Q: What does r²SCAN molecular dynamics give for the recoil ejection of H from the surface of initially adsorbate-free Cu(111) slab with H added at an areal density of 4.6 nm⁻² (topmost H, bonded to 3 Cu atoms of the slab, initial velocity along the outward normal, 0.66 nm² supercell, T = 0 K) (remark: this method missed its lab check on differences between elements' cohesive energies; from the kinematics of one elastic head-on hit from behind, so not a sputtering threshold)?
A: The lowest helium-ion bombardment energy capable of producing the threshold recoil is 4.22 eV, the lowest neon-ion bombardment energy capable of producing the threshold recoil is 15.0 eV, the lowest argon-ion bombardment energy capable of producing the threshold recoil is 28.3 eV, the lowest krypton-ion bombardment energy capable of producing the threshold recoil is 57.8 eV, the lowest xenon-ion bombardment energy capable of producing the threshold recoil is 89.8 eV and the electron beam energy at the knock-on threshold is 1.25 keV.

Task: estimate the r²SCAN molecular dynamics result for the recoil ejection of Cl from the surface of hydroxylated monoclinic HfO2(-111), with 2.3 terminal OH and 2.3 bridging OH per nm², then modified (OH replaced by Cl: 3.1 per nm²) (outward normal impulse on the chlorine atom, bound to the surface via 2 hafnium neighbors and recessed 0.28 Å from the highest atom, 1.31 nm² simulation cell at 0 K) (remark: not checked against measurements; the fragment may still share charge with the slab where its flight was stopped; from the kinematics of one elastic head-on hit from behind, so not a sputtering threshold).
Answer: lowest helium-ion bombardment energy capable of producing the threshold recoil 18.0 eV, lowest neon-ion bombardment energy capable of producing the threshold recoil 7.09 eV, lowest argon-ion bombardment energy capable of producing the threshold recoil 6.58 eV, lowest krypton-ion bombardment energy capable of producing the threshold recoil 7.84 eV, lowest xenon-ion bombardment energy capable of producing the threshold recoil 9.79 eV and electron beam energy at the knock-on threshold 96.7 keV

Q: What does r²SCAN molecular dynamics give for the recoil ejection of O from the surface of initially adsorbate-free W(110) slab with O added at an areal density of 3.5 nm⁻² (topmost O, bonded to 3 W atoms of the slab, initial velocity along the outward normal, 0.85 nm² supercell, T = 0 K) (remark: this method missed its lab check on differences between elements' cohesive energies; from the kinematics of one elastic head-on hit from behind, so not a sputtering threshold)?
A: The lowest helium-ion bombardment energy capable of producing the threshold recoil is 11.8 eV, the lowest neon-ion bombardment energy capable of producing the threshold recoil is 7.69 eV, the lowest argon-ion bombardment energy capable of producing the threshold recoil is 9.29 eV, the lowest krypton-ion bombardment energy capable of producing the threshold recoil is 14.1 eV, the lowest xenon-ion bombardment energy capable of producing the threshold recoil is 19.6 eV and the electron beam energy at the knock-on threshold is 52.6 keV.

Task: estimate the r²SCAN molecular dynamics result for the recoil ejection of O from the surface of α-cristobalite SiO2(101) surface with 4.9 Cl atoms per nm² (outward normal impulse on the oxygen atom, bound to the surface via 2 silicon neighbors and recessed 1.87 Å from the highest atom, 1.63 nm² simulation cell at 0 K) (remark: not checked against measurements; from the kinematics of one elastic head-on hit from behind, so not a sputtering threshold).
Answer: lowest helium-ion bombardment energy capable of producing the threshold recoil 17.2 eV, lowest neon-ion bombardment energy capable of producing the threshold recoil 11.1 eV, lowest argon-ion bombardment energy capable of producing the threshold recoil 13.4 eV, lowest krypton-ion bombardment energy capable of producing the threshold recoil 20.4 eV, lowest xenon-ion bombardment energy capable of producing the threshold recoil 28.4 eV and electron beam energy at the knock-on threshold 74.6 keV

Task: estimate the r²SCAN molecular dynamics result for the recoil ejection of O from the surface of bare α-Al2O3(0001) (outward normal impulse on the oxygen atom, bound to the surface via 3 aluminum neighbors and recessed 0.14 Å from the highest atom, 1.37 nm² simulation cell at 0 K) (remark: not checked against measurements; from the kinematics of one elastic head-on hit from behind, so not a sputtering threshold).
Answer: lowest helium-ion bombardment energy capable of producing the threshold recoil 21.5 eV, lowest neon-ion bombardment energy capable of producing the threshold recoil 14.0 eV, lowest argon-ion bombardment energy capable of producing the threshold recoil 16.9 eV, lowest krypton-ion bombardment energy capable of producing the threshold recoil 25.6 eV, lowest xenon-ion bombardment energy capable of producing the threshold recoil 35.6 eV and electron beam energy at the knock-on threshold 92.3 keV

Task: estimate the r²SCAN molecular dynamics result for the recoil ejection of Cl from the surface of initially bare Ru(0001), then modified (added Cl: 4.0 per nm²) (kick along the outward normal to the Cl atom, which has 3 Cl-Ru bonds to the surface and is outermost, 0.76 nm² cell at 0 K) (remark: this method missed its lab check on differences between elements' cohesive energies; from the kinematics of one elastic head-on hit from behind, so not a sputtering threshold).
Answer: lowest helium-ion bombardment energy capable of producing the threshold recoil 10.8 eV, lowest neon-ion bombardment energy capable of producing the threshold recoil 4.28 eV, lowest argon-ion bombardment energy capable of producing the threshold recoil 3.97 eV, lowest krypton-ion bombardment energy capable of producing the threshold recoil 4.73 eV, lowest xenon-ion bombardment energy capable of producing the threshold recoil 5.91 eV and electron beam energy at the knock-on threshold 60.4 keV

Task: estimate the r²SCAN molecular dynamics result for the recoil ejection of F from the surface of initially bare TiN(100), then modified (added F: 1.4 per nm²) (kick along the outward normal to the F atom, which has 1 F-Ti bond to the surface and is outermost, 0.71 nm² cell at 0 K) (remark: not checked against measurements; the fragment may still share charge with the slab where its flight was stopped; from the kinematics of one elastic head-on hit from behind, so not a sputtering threshold).
Answer: lowest helium-ion bombardment energy capable of producing the threshold recoil 10.8 eV, lowest neon-ion bombardment energy capable of producing the threshold recoil 6.21 eV, lowest argon-ion bombardment energy capable of producing the threshold recoil 7.10 eV, lowest krypton-ion bombardment energy capable of producing the threshold recoil 10.3 eV, lowest xenon-ion bombardment energy capable of producing the threshold recoil 14.0 eV and electron beam energy at the knock-on threshold 51.1 keV

Q: What does r²SCAN molecular dynamics give for the recoil ejection of Si from the surface of bare Si0.5Ge0.5(100), with buckled dimers (p(2×2)) (kick along the outward normal to the Si atom, which has 2 Si-Ge and 1 Si-Si bonds to the surface and lies 0.90 Å below the highest atom, 1.22 nm² cell at 0 K) (remark: not checked against measurements; from the kinematics of one elastic head-on hit from behind, so not a sputtering threshold)?
A: The lowest helium-ion bombardment energy capable of producing the threshold recoil is 15.0 eV, the lowest neon-ion bombardment energy capable of producing the threshold recoil is 6.72 eV, the lowest argon-ion bombardment energy capable of producing the threshold recoil is 6.75 eV, the lowest krypton-ion bombardment energy capable of producing the threshold recoil is 8.70 eV, the lowest xenon-ion bombardment energy capable of producing the threshold recoil is 11.3 eV and the electron beam energy at the knock-on threshold is 77.8 keV.